KHCO2 in Cmcm by DD-r2SCANH → energy by which the lowest direct gap exceeds the band gap with the DD-r2SCANH functional 0.00 eV
BiCdO2Cl in P2_1/m by DD-r2SCANH with spin-orbit coupling → energy by which the lowest direct gap exceeds the band gap with the DD-r2SCANH functional 0.13 eV
CuBe2O2F in R-3m by DD-r2SCANH with spin-orbit coupling → energy by which the lowest direct gap exceeds the band gap with the DD-r2SCANH functional 0.00 eV
C11H6O10 in P21/c by DD-r2SCANH → energy by which the lowest direct gap exceeds the band gap with the DD-r2SCANH functional 0.00 eV
thallium tetrafluoroaluminate in C2/c by DD-r2SCANH with spin-orbit coupling → energy by which the lowest direct gap exceeds the band gap with the DD-r2SCANH functional 0.29 eV
rubidium aluminum molybdate in P-3m1 by DD-r2SCANH with spin-orbit coupling → energy by which the lowest direct gap exceeds the band gap with the DD-r2SCANH functional 0.00 eV
spinel cadmium aluminate by DD-r2SCANH with spin-orbit coupling → energy by which the lowest direct gap exceeds the band gap with the DD-r2SCANH functional 0.00 eV
ZnGa2ZrN4 in R3m by DD-r2SCANH with spin-orbit coupling → energy by which the lowest direct gap exceeds the band gap with the DD-r2SCANH functional 0.21 eV
ZnIn2Te2O10 in P4_2/mnm by DD-r2SCANH with spin-orbit coupling → energy by which the lowest direct gap exceeds the band gap with the DD-r2SCANH functional 0.00 eV
NaVO2(OH)2 in P212121 by DD-r2SCANH → energy by which the lowest direct gap exceeds the band gap with the DD-r2SCANH functional 0.00 eV
aluminium oxychloride in Pmmn by DD-r2SCANH → energy by which the lowest direct gap exceeds the band gap with the DD-r2SCANH functional 0.16 eV
rock-salt potassium chloride in Fm-3m by DD-r2SCANH → energy by which the lowest direct gap exceeds the band gap with the DD-r2SCANH functional 0.00 eV
KCaP in P4/nmm by DD-r2SCANH → energy by which the lowest direct gap exceeds the band gap with the DD-r2SCANH functional 0.22 eV
RbKCuP in Pbcm by DD-r2SCANH with spin-orbit coupling → energy by which the lowest direct gap exceeds the band gap with the DD-r2SCANH functional 0.01 eV
diaspore (aluminium oxyhydroxide) by DD-r2SCANH → energy by which the lowest direct gap exceeds the band gap with the DD-r2SCANH functional 0.00 eV
cerussite (PbCO3) in Pnma by DD-r2SCANH with spin-orbit coupling → energy by which the lowest direct gap exceeds the band gap with the DD-r2SCANH functional 0.09 eV